1T-TiS2 [P-3m1, no. 164], Nb substitutional on Ti (Nb_{Ti}) by r²SCAN+rVV10 with HSE06 band edges → charge-state transition level (+1/0) referenced to the VBM 0.35 eV, charge-state transition level (+1/0) under the CBM 0.27 eV